{"formula": "calcite-type ScBO3", "sg": "R-3c", "case": "at 4.5 GPa", "xc": "DFT-LDA", "calculated band-gap energy [eV]": 4.27}
{"formula": "zinc blende aluminum monophosphide", "sg": "F-43m", "case": "-0.8% biaxial strain in the (110) plane", "xc": "DFT (PBEsol)", "strain energy [meV atom⁻¹]": 1.479, "mean in-plane stress σ_∥ (positive = tensile) [GPa]": -1.404}